DFT results

Q: What does DFT (LDA) give for Al2S2Se (space group #164) (remark: without LO-TO splitting)?
A: The highest Γ-point phonon frequency is 520 cm^-1.